| Crystal | Space group | Theory | Remark | Mixing enthalpy with respect to C2/m HfNb5N6 and C2/m HfTa5N6 [meV/atom] |
|---|---|---|---|---|
| Nb2Ta3HfN6 | Cm | SevenNet-0 (machine-learned potential) | doubtful: the cell and its end members may not have kept one structure | -6.254 |